formula  space group  system  experimental value  functional  calculated band gap [eV]
CaAg2In  -  (10-10) film, about 8 Å thick (on the ordered crystal's own axes), with Cd for the outermost Ag  -  BEEF-vdW  0.00
Sc3NiGa3Ge2  P-62m  (10-10) surface, 17.2 Å film  -  r2SCAN  0.00
Sn$_{2}$AuPdLa  #11  -  -  HISS+SOC  0.00
ordered Hg$_{0.5}$Zn$_{0.5}$S(010) surface  #26  6.9 Å film  -  GW (G0W0 from PBE)  2.79
AlGeTe$_{3}$  #162  2D sheet, 2 layers  -  HSE06+D3  1.87
bct tin(001) surface  #139  16.9 Å film  bulk Sn (α): band gap 0.0 eV (300 K, direct)  MGGAC  0.00
AlGa$_{2}$Hf$_{2}$  #43  -  -  HSE03  0.00
ordered Sc$_{0.5}$In$_{0.5}$N(11-20) surface  #156  8.9 Å film  -  HISS  2.51